Calculations on substitutional Cl in diamond cubic silicon (Fd-3m) (charge +2, spin 1/2, about C2v symmetry, nucleus: Si with 4 Si at 2.35 to 2.37 Å, 3.54 Å from the atom with the most spin, mean of 2 alike) with DD-PBE0 on HSE06 geometries (remark: the isotropic part lacks core polarization) yield an isotropic ²⁹Si hyperfine coupling a of -12.9 MHz and an axial ²⁹Si hyperfine coupling b (A∥ = a + 2b) of -0.97 MHz. Calculations on B on C's site in 3C-SiC (F-43m) (3C polytype, charge +1, spin 1, about C3v symmetry, nucleus: Si with 4 C at 1.88 to 1.89 Å, 3.64 Å from the atom with the most spin, mean of 3 alike) with PBEsol on HSE06 geometries (remark: the ground state is unsure; the isotropic part lacks core polarization) yield an isotropic ²⁹Si hyperfine coupling a of 2.86 MHz and an axial ²⁹Si hyperfine coupling b (A∥ = a + 2b) of -0.09 MHz. With PBEsol on HSE06 geometries, we obtain for Al at the Si position in alpha-quartz silica (charge 0, spin 1/2, about C1 symmetry, nucleus: Si with 4 O at 1.60 to 1.62 Å, 3.56 Å from the atom with the most spin) (remark: HSE06, which gave the structure, may spread the hole too far; the isotropic part lacks core polarization) an isotropic ²⁹Si hyperfine coupling a of 2.83 MHz and an axial ²⁹Si hyperfine coupling b (A∥ = a + 2b) of -0.33 MHz. With HSE06, we obtain for a Si-site vacancy complexed with P at the Si position in zinc blende Si0.5Ge0.5 (an ordered alloy, charge 0, spin 1/2, about C1 symmetry, nucleus: Si with 4 Ge at 2.40 to 2.41 Å, 2.4 Å from the atom with the most spin) (remark: the ground state is unsure; the isotropic part lacks core polarization) an isotropic ²⁹Si hyperfine coupling a of -8.80 MHz and an axial ²⁹Si hyperfine coupling b (A∥ = a + 2b) of -4.49 MHz. Calculations on Sb at the Si position in beta-silicon nitride (charge 0, spin 1/2, about Cs symmetry, nucleus: Si with 4 N at 1.71 to 1.74 Å, 5.89 Å from the atom with the most spin, mean of 2 alike) with DD-PBE0 on HSE06 geometries (remark: this charge is never the stable one; the isotropic part lacks core polarization) yield an isotropic ²⁹Si hyperfine coupling a of -7.40 MHz and an axial ²⁹Si hyperfine coupling b (A∥ = a + 2b) of -0.50 MHz.